We ran r²SCAN+rVV10 on the reaction Ta-O + H2S → Ta-SH + H-O of one molecule with one Ta-O bond in amorphous Ta2O5 (at one 1.84 Å bond picked for a low transition state, with the attacked Ta bonded to 6 O, and the leaving O to 2 Ta at an angle of 141° to the bond, in the product) (remark: a learned potential made the glass; other bonds change too; the attacked bond doesn't fully break) and found that its net charge on the attacked Ta by Bader partitioning is 2.94 e, its partial charge (Bader) on the leaving O is -1.28 e, its q_Bader(S of the molecule) is -0.39 e and its Bader effective charge of the H atom that undergoes transfer is 0.66 e.

When the reaction Ta-N + HCl → Ta-Cl + H-N of one molecule with one Ta-N bond in amorphous Ta3N5 (at one 1.89 Å bond picked for a low transition state, with the attacked Ta bonded to 5 N, and the leaving N to 3 Ta at angles of 93° and 172° to the bond, before the molecule comes) is calculated with r²SCAN+rVV10 (remark: a learned potential made the glass), the net charge on the attacked Ta by Bader partitioning is 2.54 e and the partial charge (Bader) on the leaving N is -1.45 e.